Computed values

We ran DFT (r2SCAN) on W4Si3 in P4/nmm and found that its atomic volume is 14.3 Å³ per atom.

When ZnFe$_{2}$GeN$_{4}$ in No. 7 is calculated with DFT (r2SCAN), the atomic volume is 11.2 Å³ per atom.

We ran DFT (r2SCAN) on a Cs$_{10}$Ge$_{4}$MoS$_{16}$(001) slab in No. 8 and found that its surface formation energy is 0.09 J m-2.

We ran DFT (r2SCAN) on Y5Si2 in Pnma and found that its ΔE$_{f}$ is -0.56 eV/atom.

We ran DFT (PBEsol) on MnPtSi$_{2}$ in No. 11 and found that its ρ$_{calc}$ is 9.63 g/cc and its Fermi-level density of states is 0.49 per eV per atom.

We ran DFT (r2SCAN) on BaLa$_{5}$Ga$_{3}$ in No. 26 (remark: the magnetic order is undecided) and found that its largest atomic magnetic moment is 0.25 μ_B, its magnetisation μ$_{0M}$ is 0.08 T, its magnitude of the spin polarization at the Fermi level is 61 % and its lowest energy among non-FM spin configurations, referenced to FM is 0.0 meV per magnetic atom.

We ran DFT (r2SCAN) on BaNdV2O6 in P4/mmm (remark: 4f moments left out; the magnetic order is undecided) and found that its net magnetic moment μ is 0.00 Bohr magnetons per atom.

When SnMoN2 in P63/mmc is calculated with r2SCAN+rVV10, the ρ$_{calc}$ is 7.95 g/cc, the energy relative to the most stable decomposition products is 52 meV per atom, the cohesive energy per atom is 5.09 eV/atom and the Fermi-level density of states is 0.19 per eV per atom.